First-principles data

Cd3In3Zr2(001) slab (Pmmm); learned potential, on a structure that it relaxed and DFT didn't; adsorption energy of CO by a learned potential, on a structure that it relaxed and DFT didn't: -1.59 eV
BiNi2S(001) slab (Pmma); learned potential, on a structure that it relaxed and DFT didn't; adsorption energy of CO by a learned potential, on a structure that it relaxed and DFT didn't: -0.13 eV
AlCa2Pt2(20-1) slab (C2/c); learned potential, on a structure that it relaxed and DFT didn't; adsorption energy of CO by a learned potential, on a structure that it relaxed and DFT didn't: -1.37 eV
N8Sc5Ti3(01-12) slab (R-3m); learned potential, on a structure that it relaxed and DFT didn't; adsorption energy of CO by a learned potential, on a structure that it relaxed and DFT didn't: -0.45 eV
BaNi3Si2(001) slab (C2/m); learned potential, on a structure that it relaxed and DFT didn't; adsorption energy of CO by a learned potential, on a structure that it relaxed and DFT didn't: -0.91 eV
CrB-type niobium monoboride(010) slab; learned potential, on a structure that it relaxed and DFT didn't; adsorption energy of CO by a learned potential, on a structure that it relaxed and DFT didn't: -3.22 eV
Al2Ir3Ta(001) slab (P4/mmm); learned potential, on a structure that it relaxed and DFT didn't; adsorption energy of CO by a learned potential, on a structure that it relaxed and DFT didn't: -1.52 eV
C3TiZr2(10-12) slab (P-3m1); learned potential, on a structure that it relaxed and DFT didn't; adsorption energy of CO by a learned potential, on a structure that it relaxed and DFT didn't: -1.62 eV
Ge2LaNiRu(001) slab (P4/nmm); learned potential, on a structure that it relaxed and DFT didn't; adsorption energy of CO by a learned potential, on a structure that it relaxed and DFT didn't: -0.91 eV
CuPd4(105) slab (I4/mmm); learned potential, on a structure that it relaxed and DFT didn't; adsorption energy of CO by a learned potential, on a structure that it relaxed and DFT didn't: -1.714 eV
Y2ZrN3 (P-3m1), (10-12) surface; learned potential, on a structure that it relaxed and DFT didn't; adsorption energy of CO by a learned potential, on a structure that it relaxed and DFT didn't: -1.10 eV
CN3Zr4(0001) slab (R-3m); learned potential, on a structure that it relaxed and DFT didn't; adsorption energy of CO by a learned potential, on a structure that it relaxed and DFT didn't: -2.07 eV
NdIr2B2 (Fddd), (111) surface; learned potential, on a structure that it relaxed and DFT didn't; adsorption energy of CO by a learned potential, on a structure that it relaxed and DFT didn't: -1.60 eV
As2C3Ti5(0001) slab (R-3m); learned potential, on a structure that it relaxed and DFT didn't; adsorption energy of CO by a learned potential, on a structure that it relaxed and DFT didn't: -1.31 eV
Lu2IrIn (Fm-3m), (110) surface; learned potential, on a structure that it relaxed and DFT didn't; adsorption energy of CO by a learned potential, on a structure that it relaxed and DFT didn't: -1.71 eV